a search for surface states (r2SCAN) gives CdZnGe2P4 [I-4] (remark: may differ on a face or cut of like energy) a theoretical intrusion of empty surface bands into the bulk gap of 0.48 eV, a theoretical extension of filled surface states into the gap from the valence band edge of 0.00 eV and a theoretical energy range of the band gap covered by surface states of 0.48 eV. a search for surface states (r2SCAN) predicts that ε-silver vanadium oxide has a theoretical intrusion of empty surface bands into the bulk gap of 0.00 eV, a theoretical extension of filled surface states into the gap from the valence band edge of 0.30 eV and a theoretical energy range of the band gap covered by surface states of 0.30 eV. a search for surface states (r2SCAN+rVV10) predicts that Ag₂BeSnS₄ [I-42m, no. 121] (remark: may differ on a face or cut of like energy) has a theoretical intrusion of empty surface bands into the bulk gap of 0.00 eV, a theoretical extension of filled surface states into the gap from the valence band edge of 0.00 eV and a theoretical energy range of the band gap covered by surface states of 0.00 eV. a search for surface states (r2SCAN) gives BiCuOSe [P4/nmm] (remark: may differ on a face or cut of like energy) a theoretical intrusion of empty surface bands into the bulk gap of 0.00 eV, a theoretical extension of filled surface states into the gap from the valence band edge of 0.40 eV and a theoretical energy range of the band gap covered by surface states of 0.40 eV. a search for surface states (r2SCAN) predicts that RaTi2O5 [Pnma] has a theoretical intrusion of empty surface bands into the bulk gap of 0.05 eV, a theoretical extension of filled surface states into the gap from the valence band edge of 0.00 eV and a theoretical energy range of the band gap covered by surface states of 0.05 eV. a search for surface states (r2SCAN+rVV10) gives BaAgTeF [P4/nmm, no. 129] a theoretical intrusion of empty surface bands into the bulk gap of 0.00 eV, a theoretical extension of filled surface states into the gap from the valence band edge of 0.32 eV and a theoretical energy range of the band gap covered by surface states of 0.32 eV. a search for surface states (r2SCAN) predicts that chalcopyrite BeSiAs₂ (remark: may differ on a face or cut of like energy) has a theoretical intrusion of empty surface bands into the bulk gap of 0.72 eV, a theoretical extension of filled surface states into the gap from the valence band edge of 0.00 eV and a theoretical energy range of the band gap covered by surface states of 0.72 eV. a search for surface states (r2SCAN) gives Ag₂Te₄O₁₁ [P-1, no. 2] a theoretical intrusion of empty surface bands into the bulk gap of 0.04 eV, a theoretical extension of filled surface states into the gap from the valence band edge of 0.00 eV and a theoretical energy range of the band gap covered by surface states of 0.04 eV. a search for surface states (r2SCAN) predicts that TlPaO₃ [Pm-3m, no. 221] has a theoretical intrusion of empty surface bands into the bulk gap of 0.00 eV, a theoretical extension of filled surface states into the gap from the valence band edge of 0.00 eV and a theoretical energy range of the band gap covered by surface states of 0.00 eV. a search for surface states (r2SCAN) predicts that Cu₂BeSiTe₄ [I-42m, no. 121] (remark: may differ on a face or cut of like energy; a narrow gap among heavy atoms, without spin-orbit coupling) has a theoretical intrusion of empty surface bands into the bulk gap of 0.02 eV, a theoretical extension of filled surface states into the gap from the valence band edge of 0.00 eV and a theoretical energy range of the band gap covered by surface states of 0.02 eV. a search for surface states (r2SCAN) gives barium metatantalate [Pbam, no. 55] (remark: may differ on a face or cut of like energy) a theoretical intrusion of empty surface bands into the bulk gap of 0.08 eV, a theoretical extension of filled surface states into the gap from the valence band edge of 0.06 eV and a theoretical energy range of the band gap covered by surface states of 0.14 eV. a search for surface states (r2SCAN) predicts that LaZn₂PN₄ [I-42m, no. 121] (remark: may differ on a face or cut of like energy) has a theoretical intrusion of empty surface bands into the bulk gap of 0.74 eV, a theoretical extension of filled surface states into the gap from the valence band edge of 0.00 eV and a theoretical energy range of the band gap covered by surface states of 0.74 eV. a search for surface states (r2SCAN) predicts that ordered MgSn₀.₅Ge₀.₅N₂ [Pmn2₁, no. 31] has a theoretical intrusion of empty surface bands into the bulk gap of 0.00 eV, a theoretical extension of filled surface states into the gap from the valence band edge of 0.15 eV and a theoretical energy range of the band gap covered by surface states of 0.16 eV. a search for surface states (r2SCAN) predicts that fergusonite LaNbO4 [C2/c] has a theoretical intrusion of empty surface bands into the bulk gap of 0.01 eV, a theoretical extension of filled surface states into the gap from the valence band edge of 0.01 eV and a theoretical energy range of the band gap covered by surface states of 0.02 eV. a search for surface states (r2SCAN+rVV10) predicts that BaCu2S2 [Pnma] (remark: may differ on a face or cut of like energy) has a theoretical intrusion of empty surface bands into the bulk gap of 0.00 eV, a theoretical extension of filled surface states into the gap from the valence band edge of 0.00 eV and a theoretical energy range of the band gap covered by surface states of 0.00 eV. a search for surface states (r2SCAN) gives ordered Sc₀.₅In₀.₅N [Pna2₁, no. 33] (remark: may differ on a face or cut of like energy) a theoretical intrusion of empty surface bands into the bulk gap of 0.35 eV, a theoretical extension of filled surface states into the gap from the valence band edge of 0.44 eV and a theoretical energy range of the band gap covered by surface states of 0.79 eV. a search for surface states (r2SCAN) predicts that YInN2 [Pna21] (remark: may differ on a face or cut of like energy) has a theoretical intrusion of empty surface bands into the bulk gap of 0.25 eV, a theoretical extension of filled surface states into the gap from the valence band edge of 0.33 eV and a theoretical energy range of the band gap covered by surface states of 0.59 eV. a search for surface states (r2SCAN) gives Cd₄BeS₅ [I-4, no. 82] (remark: may differ on a face or cut of like energy) a theoretical intrusion of empty surface bands into the bulk gap of 0.00 eV, a theoretical extension of filled surface states into the gap from the valence band edge of 0.02 eV and a theoretical energy range of the band gap covered by surface states of 0.02 eV. a search for surface states (r2SCAN+rVV10) gives ordered AlSb₀.₂₅As₀.₇₅ [P-43m, no. 215] a theoretical intrusion of empty surface bands into the bulk gap of 0.01 eV, a theoretical extension of filled surface states into the gap from the valence band edge of 0.00 eV and a theoretical energy range of the band gap covered by surface states of 0.01 eV. a search for surface states (r2SCAN) gives Ra₄In₆O₁₃ [Iba2, no. 45] a theoretical intrusion of empty surface bands into the bulk gap of 0.00 eV, a theoretical extension of filled surface states into the gap from the valence band edge of 0.06 eV and a theoretical energy range of the band gap covered by surface states of 0.06 eV. a search for surface states (r2SCAN) gives wurtzite beryllia [P6₃mc, no. 186] (remark: may differ on a face or cut of like energy) a theoretical intrusion of empty surface bands into the bulk gap of 1.85 eV, a theoretical extension of filled surface states into the gap from the valence band edge of 0.23 eV and a theoretical energy range of the band gap covered by surface states of 2.09 eV. a search for surface states (r2SCAN+rVV10) predicts that Ag2Ga2Se3S [C2] (remark: may differ on a face or cut of like energy) has a theoretical intrusion of empty surface bands into the bulk gap of 0.00 eV, a theoretical extension of filled surface states into the gap from the valence band edge of 0.00 eV and a theoretical energy range of the band gap covered by surface states of 0.00 eV. a search for surface states (r2SCAN) predicts that wurtzite-stannite Cu₂MgSiS₄ has a theoretical intrusion of empty surface bands into the bulk gap of 0.00 eV, a theoretical extension of filled surface states into the gap from the valence band edge of 0.00 eV and a theoretical energy range of the band gap covered by surface states of 0.00 eV. a search for surface states (r2SCAN) predicts that SrTi2O5 [Pnma] has a theoretical intrusion of empty surface bands into the bulk gap of 0.03 eV, a theoretical extension of filled surface states into the gap from the valence band edge of 0.22 eV and a theoretical energy range of the band gap covered by surface states of 0.24 eV. a search for surface states (r2SCAN) gives orthorhombic yttrium orthoaluminate (remark: may differ on a face or cut of like energy) a theoretical intrusion of empty surface bands into the bulk gap of 1.68 eV, a theoretical extension of filled surface states into the gap from the valence band edge of 0.45 eV and a theoretical energy range of the band gap covered by surface states of 2.14 eV. a search for surface states (r2SCAN) gives ordered Mg₀.₅Zn₀.₅O [P3m1, no. 156] (remark: may differ on a face or cut of like energy) a theoretical intrusion of empty surface bands into the bulk gap of 0.00 eV, a theoretical extension of filled surface states into the gap from the valence band edge of 0.25 eV and a theoretical energy range of the band gap covered by surface states of 0.25 eV. a search for surface states (r2SCAN) predicts that Cu₂GaBSe₄ [I-4, no. 82] (remark: may differ on a face or cut of like energy) has a theoretical intrusion of empty surface bands into the bulk gap of 0.24 eV, a theoretical extension of filled surface states into the gap from the valence band edge of 0.00 eV and a theoretical energy range of the band gap covered by surface states of 0.24 eV.